Calculated properties

K2(H2SO4)(HSO4)2 (space group #43)
functional: G₀W₀@r2SCAN
calculated E_g,dir − E_g (G0W0, no excitonic effects): 0.00 eV

RuSi4P4 (space group #1)
functional: G₀W₀@r2SCAN
calculated E_g,dir − E_g (G0W0, no excitonic effects): 0.42 eV